Formula  Case  Method  Remark  Result
Si₂Ge-back-bonded Ge dangling bond near the interface of SiO2 with strain-free Si0.5Ge0.5(001)  0.9 Å into the Si0.5Ge0.5 from interface 1, total charge 0, reaction: Ge• + H2O → Ge-OH + H  HISS  one path at one site in one model; the released atom ends up bonded, not free; not checked against measurements  ΔE‡ (forward) 1.23 eV
a regular Al-O bond near the interface of amorphous Al2O3 on amorphous InGaZn4O7  0.9 Å into the amorphous Al2O3 from interface 1, total charge 0, reaction: Al-O + H2 → Al-H + H-O  HSE  one path at one site in one model; the reactants have a lower arrangement; not checked against measurements  ΔE‡ (forward) 0.88 eV; reaction energy 0.43 eV
V_O defect in the interface region of a-SiO2 on a-InGaZnO4, interface model 2  1.8 Å into the amorphous SiO2 from interface 2, total charge 0, reaction: the O vacancy + H2 → 2 H on its cations  HSE  one path at one site in one model; may include a change elsewhere in the stack; not checked against measurements  ΔE‡ (forward) 1.81 eV; activation energy of the reverse reaction 2.01 eV; reaction energy -0.20 eV
a regular Si-O bond near the interface of nitrided SiO2 on 4H-SiC(11-20)  0.7 Å into the amorphous SiO2 from interface 1, total charge 0, reaction: Si-O + HF → Si-F + H-O  HISS  one path at one site in one model; an end point may not be fully relaxed; not checked against measurements  ΔE‡ (forward) 1.18 eV
oxygen vacancy near the a-HfO2/a-InGaZnO4 interface  2.0 Å into the amorphous InGaZnO4 from interface 2, total charge 0, reaction: the O vacancy + H2 → 2 H on its cations  r²SCAN  one path at one site in one model; not checked against measurements  ΔE‡ (forward) 0.78 eV; activation energy of the reverse reaction 1.09 eV; reaction energy -0.31 eV
a regular Si-O bond near the interface of monoclinic HfO2(001) on amorphous SiO2  0.6 Å into the amorphous SiO2 from interface 1, total charge 0, reaction: Si-O + H2 → Si-H + H-O  r²SCAN  one path at one site in one model; the bonds that change differ from those named; may include a change elsewhere in the stack; more than one step, with one saddle converged; not checked against measurements  ΔE‡ (forward) 2.34 eV; activation energy of the reverse reaction 1.28 eV
near-interface Ga dangling bond with three N back-bonds at Si3N4 on both polar faces of Al0.25Ga0.75N  0.6 Å into the Al0.25Ga0.75N from interface 1, the metal face, (0001), of Al0.25Ga0.75N against Si3N4, total charge 0, reaction: Ga• + H2 → Ga-H + H  HISS  one path at one site in one model; the released atom ends up bonded, not free; an end point may not be fully relaxed; more than one step, with one saddle converged; the path dips below its start; not checked against measurements  ΔE‡ (forward) 0.41 eV
threefold-coordinated Ge atom with one dangling bond and three Ge neighbours, near the interface between GeO2 and Ge(001)  1.5 Å into the Ge from interface 2, total charge 0, reaction: Ge-H → bare Ge + H on a nearby anion  RPBE  one path at one site in one model; not checked against measurements  ΔE‡ (forward) 0.45 eV; activation energy of the reverse reaction 0.18 eV; reaction energy 0.27 eV
oxygen vacancy near the a-HfO2/a-In3GaZn2O8 interface  1.4 Å into the amorphous HfO2 from interface 2, total charge +2, reaction: H in the O vacancy + H on a nearby anion → the vacancy + H2  HISS  one path at one site in one model; the H2 is bound to the site; an end point may not be fully relaxed; may include a change elsewhere in the stack; the path dips below its start; not checked against measurements  ΔE‡ (forward) 1.47 eV; reaction energy 1.14 eV
As• defect bonded to one each of Al, Ga and In near the Al2O3/In0.5Ga0.5As(001) (As-terminated) interface  1.1 Å into the In0.5Ga0.5As from interface 1, the upper As-terminated (001) face of In0.5Ga0.5As against Al2O3, total charge 0, reaction: among the atoms of As• + HF, a step that breaks F-H and forms As-H  RPBE  one path at one site in one model; a more direct path may be much lower; not checked against measurements  ΔE‡ (forward) 0.05 eV; activation energy of the reverse reaction 0.71 eV
Si DB backed by three O atoms near the Si(110)/SiO2 interface  4.3 Å into the amorphous SiO2 from interface 2, total charge 0, reaction: Si• + H2 → Si-H + H  LC-ωPBE  one path at one site in one model; the reactants have a lower arrangement; the same calculation in HSE06 missed its lab check  ΔE‡ (forward) 0.27 eV
O-vacancy defect near the interface between Al2O3 and GaN(0001)  2.7 Å into the amorphous Al2O3 from interface 1, the Ga face, (0001), of GaN against Al2O3, total charge 0, reaction: the O vacancy + H2 → 2 H on its cations  r²SCAN  one path at one site in one model; the reactants have a lower arrangement; not checked against measurements  ΔE‡ (forward) 0.09 eV; reaction energy -1.66 eV
Ge2Si≡Si• center near the interface of HfO2/SiO2 with Si0.75Ge0.25(001) coherently strained to Si  0.6 Å into the Si0.75Ge0.25 from interface 4, the lower (001) face of Si0.75Ge0.25 against SiO2, total charge +1, reaction: Si-H + H on an anion → bare Si + H2  r²SCAN  one path at one site in one model; the same calculation in HSE06 missed its lab check  ΔE‡ (forward) 0.41 eV
oxygen vacancy near the a-La2O3/a-SiO2 interface  3.1 Å into the amorphous La2O3 from interface 1, total charge +1, reaction: H in the O vacancy → the vacancy + H on a nearby anion  HSE  one path at one site in one model; a lower spin state wasn't relaxed; not checked against measurements  ΔE‡ (forward) 2.78 eV; activation energy of the reverse reaction 0.19 eV; reaction energy 2.59 eV
regular Si-N bond near the interface of Si3N4 on Si(001)  0.5 Å into the Si from interface 1, total charge 0, reaction: Si-N + H2O → Si-OH + H-N  HSE  one path at one site in one model; the start is hardly a minimum; not checked against measurements  ΔE‡ (forward) 0.02 eV; reaction energy -0.64 eV
oxygen vacancy (V_O) in the vicinity of the Si4O5N2/Si(001) interface  0.3 Å into the amorphous Si4O5N2 from interface 1, total charge 0, reaction: Si-Si + H2O → Si-OH + H-Si  RPBE  one path at one site in one model; an end point may not be fully relaxed; more than one step, with one saddle converged; the path dips below its start; not checked against measurements  ΔE‡ (forward) 0.53 eV
silicon dangling bond back-bonded to three carbon atoms near the interface of Al2O3 with the (0001) face of 4H-SiC  0.8 Å into the 4H-SiC from interface 1, the Si face, (0001), of 4H-SiC against Al2O3, total charge 0, reaction: Si-H → bare Si + H in a nearby bond  RPBE  one path at one site in one model; the bonds that change differ from those named; the same calculation in HSE06 missed its lab check  ΔE‡ (forward) 4.05 eV; activation energy of the reverse reaction 0.42 eV; reaction energy 3.63 eV
Si dangling bond with three Si back-bonds near the SiO2/Si0.75Ge0.25(001) interface, the Si0.75Ge0.25 strained to Si  0.8 Å into the Si0.75Ge0.25 from interface 2, total charge -1, reaction: Si-H + H in a bond of the channel → bare Si + H2  HISS  one path at one site in one model; the bonds that change differ from those named; the reactants have a lower arrangement; the same calculation in HSE06 missed its lab check  ΔE‡ (forward) 1.08 eV
a regular Ga-O bond near the interface of amorphous Al2O3 on amorphous InGa3Zn2O8  0.9 Å into the amorphous InGa3Zn2O8 from interface 2, total charge 0, reaction: Ga-O + H2O → Ga-OH + H-O  r²SCAN+rVV10  one path at one site in one model; the reactants have a lower arrangement; not checked against measurements  ΔE‡ (forward) 0.18 eV; reaction energy -0.62 eV
an N vacancy near the interface of SiO2 on the polar faces of Al0.25Ga0.75N  1.3 Å into the Al0.25Ga0.75N from interface 1, the metal face, (0001), of Al0.25Ga0.75N against SiO2, total charge +2, reaction: H in the N vacancy → the vacancy + H on a nearby anion  HISS  one path at one site in one model; may include a change elsewhere in the stack; not checked against measurements  ΔE‡ (forward) 1.65 eV; activation energy of the reverse reaction 2.41 eV; reaction energy -0.76 eV
Ga dangling bond back-bonded to three N atoms near the Al2O3/Al0.25Ga0.75N(0001) interface  0.9 Å into the Al0.25Ga0.75N from interface 1, the Ga face, (0001), of Al0.25Ga0.75N against Al2O3, total charge 0, reaction: Ga• + HCl → Ga-Cl + H  r²SCAN+rVV10  one path at one site in one model; the released atom ends up bonded, not free; not checked against measurements  ΔE‡ (forward) 0.05 eV; activation energy of the reverse reaction 0.61 eV; reaction energy -0.56 eV
interface between Si2N2O and Si(001)  Si dangling bond (backed by three Si, a centre of the Pb family) near the interface, 0.8 Å into the Si from interface 1, total charge 0, reaction: Si-H → bare Si + H in a nearby bond  HISS  one path at one site in one model; the same calculation in HSE06 missed its lab check  ΔE‡ (forward) 2.94 eV; activation energy of the reverse reaction 0.98 eV; reaction energy 1.97 eV
ordinary oxygen site in the vicinity of the interface of amorphous HfO2 on amorphous InGa3Zn2O8  0.7 Å into the amorphous InGa3Zn2O8 from interface 1, total charge +1, reaction: O-H → H on another O, sought towards the channel's middle  HISS  one path at one site in one model; not checked against measurements  ΔE‡ (forward) 0.91 eV; activation energy of the reverse reaction 0.78 eV; reaction energy 0.12 eV
three-coordinated Si bonded to one Ge, one O and one Si near the interface of HfO2/SiO2 on Si0.5Ge0.5(001) biaxially strained to Si  0.7 Å into the Si0.5Ge0.5 from interface 1, the upper (001) face of Si0.5Ge0.5 against SiO2, total charge 0, reaction: Si• + H2O → Si-OH + H  LC-ωPBE  one path at one site in one model; the molecule starts bonded to another atom; the released atom ends up bonded, not free; not checked against measurements  ΔE‡ (forward) 2.35 eV